First-principles data

compound & symmetry & system & functional & ionization energy [eV] \\
\hline
MgNiO2 & P4/mmm & (110) surface & r2SCAN+U & 5.09 \\
Li2BeSiO4 & P21/c & (010) surface & r²SCAN & 6.56 \\
MgTiB$_2$O$_6$ & R-3, no. 148 & (01-12) surface & r²SCAN & 7.88 \\
WSbI & P6$_3$mc, no. 186 & (11-20) surface & r2SCAN+rVV10 & 4.84 \\
digallium pentatelluride & P2$_1$/c, no. 14 & (001) surface & r2SCAN+rVV10 & 5.10 \\
ZnGe$_2$F$_6$ & P-3, no. 147 & (0001) surface & r²SCAN & 6.48 \\
SnCs$_2$Br$_2$F$_2$ & Pnma, no. 62 & (010) surface & r2SCAN+rVV10 & 5.71 \\
Ta$_2$Bi$_4$PbO$_{11}$Te & Pmc2$_1$, no. 26 & (100) surface & r²SCAN & 5.54 \\
PbZnP$_8$ & P2$_1$/m, no. 11 & (10-1) surface & r²SCAN & 4.40 \\
MgCdS2 & R3m & (11-20) surface & r²SCAN & 6.42 \\
chromium niobate & C2/m, no. 12 & (110) surface & r2SCAN+U & 6.32 \\
Zn5Te4Se & P3m1 & (11-20) surface & r2SCAN+rVV10 & 5.53 \\
Tl$_6$ZnRb$_6$Ge$_6$ & R-3, no. 148 & (11-20) surface & GGA-PBEsol & 1.86 \\
Sn$_2$In$_4$ZnCdAs$_8$ & C2, no. 5 & (102) surface & r2SCAN+rVV10 & 5.07 \\
TlCuTiS3 & Cmcm & (010) surface & r²SCAN & 4.05 \\
ScAl4N5 & R3m & (11-20) surface & r²SCAN & 5.03 \\
Sc$_5$RbTe$_8$ & C2/m, no. 12 & (20-1) surface & r²SCAN & 4.22 \\
BiLaOSe$_2$ & R-3m, no. 166 & (0001) surface & r2SCAN+rVV10 & 6.28 \\
KY2AgO4 & P-3m1 & (01-12) surface & r²SCAN & 4.30 \\
HfCrSbO$_6$ & P2$_1$/c, no. 14 & (10-3) surface & r2SCAN+U & 6.04 \\
WSn$_4$O$_{11}$ & P2$_1$/c, no. 14 & (001) surface & r²SCAN & 8.25 \\
Ag6TeO12 & R-3 & (0001) surface & r²SCAN & 7.24 \\
RbIrTaO6 & P4122 & (110) surface & r²SCAN & 5.38 \\
BeCl2 & Cmce & (110) surface & r2SCAN+rVV10 & 3.96 \\
MgCd2S3 & Cmc21 & (100) surface & r²SCAN & 6.63 \\
NbK$_2$SbO$_6$ & Fm-3m, no. 225 & (100) surface & r²SCAN & 4.75 \\
MgPtO3 & R3c & (11-20) surface & r²SCAN & 6.19 \\
BeB$_2$C$_2$ & Pmmn, no. 59 & (100) surface & r²SCAN & 3.70 \\
sulvanite-type copper tantalum selenide & P-43m, no. 215 & (100) surface & r2SCAN+rVV10 & 4.71 \\
Sn$_2$Cd$_2$SbP$_3$ & C2, no. 5 & (001) surface & r2SCAN+rVV10 & 4.75 \\
silicon ditelluride & I-42d, no. 122 & (101) surface & r2SCAN+rVV10 & 5.44 \\
Cs2Zn2(SO4)3 & P213 & (100) surface & r²SCAN & 6.65 \\